First-principles data

DFT (PBEsol) run on TiSiO4 [F-43m] finished: Voigt–Reuss–Hill shear modulus = 25.79 GPa, E_VRH = 72.07 GPa, C11 = 139.8 GPa, C12 = 105.6 GPa, C44 = 33.95 GPa
PET-MAD-S 1.6 (machine-learned potential) run on Ti3Ta3Al2C4 [P-3m1] finished: Voigt–Reuss–Hill shear modulus = 117.0 GPa, E_VRH = 284.6 GPa, C11 = 305.8 GPa, C12 = 83.04 GPa, C13 = 109.4 GPa, C33 = 292.4 GPa
DFT (PBEsol) run on ordered Ba0.5Ca0.5AuSb [P-3m1] finished: Voigt–Reuss–Hill shear modulus = 30.25 GPa, E_VRH = 76.61 GPa, C11 = 134.3 GPa, C12 = 58.69 GPa, C13 = 27.41 GPa, C33 = 56.42 GPa
PET-OMat-S (machine-learned potential) run on CdHg2Zn2Te5 [R3m] finished: Voigt–Reuss–Hill shear modulus = 15.39 GPa, E_VRH = 40.45 GPa, C11 = 59.68 GPa, C12 = 25.39 GPa, C13 = 22.18 GPa, C33 = 67.78 GPa
PET-OMat-S (machine-learned potential) run on ordered In0.2Ga0.8P [R3m] finished: Voigt–Reuss–Hill shear modulus = 43.80 GPa, E_VRH = 109.0 GPa, C11 = 134.6 GPa, C12 = 41.51 GPa, C13 = 34.39 GPa, C33 = 151.8 GPa
PET-OMAD-S (machine-learned potential) run on La3LuS4TeSe [P1] finished: Voigt–Reuss–Hill shear modulus = 12.95 GPa, E_VRH = 35.18 GPa, Γ-point frequency of the computational cell's topmost phonon branch = 277.5 1/cm, mixing energy relative to Lu4S4TeSe and La4S4TeSe in the C2/m structure = 7.419 meV/atom, Poisson's ratio from the Hill-averaged bulk and shear moduli = 0.358, longitudinal wave velocity of the polycrystalline aggregate = 3.488 km/s
PET-MAD-S 1.6 (machine-learned potential) run on Li2GeSe3 [Imm2] finished: Voigt–Reuss–Hill shear modulus = 11.02 GPa, E_VRH = 29.55 GPa, Poisson's ratio from the Hill-averaged bulk and shear moduli = 0.341, longitudinal wave velocity of the polycrystalline aggregate = 3.471 km/s, vt (polycrystal) = 1.707 km/s, θD from elastic constants = 198.8 K
PET-OMat-S (machine-learned potential) run on CaLaPd2Sb2 [P-3m1] finished: Voigt–Reuss–Hill shear modulus = 23.76 GPa, E_VRH = 63.32 GPa, C11 = 136.2 GPa, C12 = 91.01 GPa, C13 = 37.45 GPa, C33 = 56.08 GPa